Calculated properties

With r2SCAN+U, we obtain for SrCoO(AsO4) (C2/c) a net magnetization of 0.00 Bohr magnetons per atom.